Computed values

1. MgIrO4 (P21/c), (001) surface plane, 5.0 Å film: MACE-MPA-0 (machine-learned potential) surface energy σ 0.91 J/m²
2. AgCuGa4 (P4/mmm), (101) surface, 10.2 Å film: MACE-MPA-0 (machine-learned potential) surface energy σ 0.59 J/m²
3. barium silicide (BaSi2) (P6/mmm), (10-11) surface plane, 17.3 Å film: GGA-PBEsol (remark: doubtful: the reference from which the result counts may be unsound) surface energy σ 0.47 J/m²
4. Zr2MoGe2 (P4/mbm), (100) surface, 6.8 Å film: vdW-DF3-opt2 (remark: doubtful: it includes the strain energy of another functional's geometry) surface energy σ 2.46 J/m²
5. Cd2ZnSeTe2 (Cmc21), (100) surface plane, 6.6 Å film: LDA (remark: doubtful: it includes the strain energy of another functional's geometry) surface energy σ 0.38 J/m²
6. Pd3AuSn (C2/c), (001) surface, 9.2 Å film: OFR2 (remark: doubtful: it includes the strain energy of another functional's geometry) surface energy σ 1.17 J/m²
7. ordered InP0.8Sb0.2 (Cm), (010) surface plane, 8.5 Å film: r²SCAN surface energy σ 0.60 J/m²
8. ruthenium oxide (RuO2) (P42/mnm), (110) surface plane, 6.3 Å film: GGA-PBEsol surface energy σ 1.35 J/m²
9. PdSn (Pnma), (110) surface, 5.0 Å film: HSE06 (remark: doubtful: it includes the strain energy of another functional's geometry) surface energy σ 1.03 J/m²
10. AgBi2S3F (P21/m), (010) surface plane, 3.9 Å film: r²SCAN+D4 (remark: doubtful: it includes the strain energy of another functional's geometry) surface energy σ 0.40 J/m²
11. CoNi3 (R-3m), (10-10) surface, 5.6 Å film: PET-OMat-S (machine-learned potential) surface energy σ 2.43 J/m²
12. CuGe2P3 (Cc), (010) surface plane, 5.7 Å film: WC (remark: doubtful: it includes the strain energy of another functional's geometry) surface energy σ 0.93 J/m²
13. VNi6Ge6 (P6/mmm), (10-11) surface, 11.3 Å film: r²SCAN surface energy σ 1.38 J/m²
14. SrCu3Ge2 (C2/m), (110) surface plane, 11.6 Å film: WC (remark: doubtful: it includes the strain energy of another functional's geometry) surface energy σ 1.33 J/m²
15. Ca3Ni2Ga3 (C2/m), (010) surface plane, 8.2 Å film: HSEsol (remark: doubtful: it includes the strain energy of another functional's geometry) surface energy σ 1.18 J/m²
16. copper cadmium germanium selenide (Cu2CdGeSe4) (Pmn21), (110) surface plane, 10.4 Å film: PET-OMat-S (machine-learned potential) surface energy σ 0.18 J/m²
17. Ca4Sn2N (I41/amd), (001) surface plane, 14.3 Å film: LDA (remark: doubtful: it includes the strain energy of another functional's geometry) surface energy σ 0.74 J/m²
18. TaWMo2 (P4/mmm), (110) surface plane, 9.0 Å film: HSE06 (remark: doubtful: it includes the strain energy of another functional's geometry) surface energy σ 3.30 J/m²
19. PtPdNi2 (R-3m), (11-20) surface plane, 4.0 Å film: EAM (force field) surface energy σ 2.25 J/m²
20. Cu2SiSeTe2 (Cmc21), (100) surface plane, 12.2 Å film: PET-OMat-S+D3(BJ) (machine-learned potential) surface energy σ 0.43 J/m²
21. ZrNiSi (P4/nmm), (001) surface plane, 19.0 Å film: GGA-PBEsol surface energy σ 1.91 J/m²
22. ordered CaSe0.8Te0.2 (I4/m), (001) surface plane, 11.9 Å film: HSE06 surface energy σ 0.35 J/m²
23. BaGa3Al (I4mm), (100) surface plane, 6.8 Å film: MACE-MPA-0 (machine-learned potential) surface energy σ 0.61 J/m²
24. ordered YGa0.2Al0.8 (P4/mmm), (110) surface plane, 7.5 Å film: HSE06 (remark: doubtful: it includes the strain energy of another functional's geometry) surface energy σ 1.21 J/m²